Calculated properties

## Mn4Fe3Ni in P-4m2, tetragonal
OFR2 results
remark: doubtful
total magnetic moment per atom: 0.30 μB per atom